{"compound": "Mg2ZnHgSe4", "space_group": "Cm", "system": "+2% uniaxial strain along [100], other dimensions held", "method": "DD-PBE0", "theoretical band gap [eV]": 1.82}
{"compound": "Pb2B2SiO7", "space_group": "No. 113", "system": "on the lattice of Ca2B2SiO7", "method": "HSE06", "theoretical band gap [eV]": 4.48}
{"compound": "BiBa5AsO2", "space_group": "No. 8", "method": "PBEsol", "theoretical band gap [eV]": 1.02}
{"compound": "CdPb5Se3S3", "space_group": "No. 123", "method": "HSE06", "theoretical band gap [eV]": 0.77}
{"compound": "As2S3", "space_group": "Pnma", "system": "on the lattice of As2Se3", "expt.": "unstrained As2S3 (amorphous): optical gap 2.35 eV", "method": "r²SCANh", "theoretical band gap [eV]": 1.65}
{"compound": "Al3GaNPAs2", "space_group": "Cm", "method": "PBEsol", "theoretical band gap [eV]": 0.50}
{"compound": "Sn4In3", "space_group": "No. 12", "method": "HSE06", "theoretical band gap [eV]": 0.00}
{"compound": "Pb3NiO4", "space_group": "R-3c", "method": "r2SCAN", "theoretical band gap [eV]": 0.85}
{"compound": "Ge4Si3", "space_group": "R3m", "method": "HSE06", "theoretical band gap [eV]": 0.98}
{"compound": "ScICl", "space_group": "No. 1", "system": "+1.5% biaxial strain in the (001) plane", "method": "LDA", "theoretical band gap [eV]": 0.00}
{"compound": "Cd6Cs3Rb3AsP5", "space_group": "No. 157", "method": "PBEsol", "theoretical band gap [eV]": 0.20}
{"compound": "Mn2HfBa3O9", "space_group": "No. 164", "system": "+1.5% shear strain between [0001] and [11-20]", "method": "HSE06", "theoretical band gap [eV]": 2.71}